Computed values

Crystal  Symmetry  Theory  Mean atomic volume [Å^3/atom]
cesium rubidium gold iodide Cs₃Rb₃Au₄I₂  C2/m, no. 12  HSE  51
lanthanum copper boride LaCu₃B  Pm3̄m, no. 221  GGA-PBEsol  15
Zr₄C₃O  Cmmm, no. 65  GGA-PBEsol  13
Rb₂TeBr₃Cl₃  Cm, no. 8  MACE-MPA-0 (machine-learned potential)  36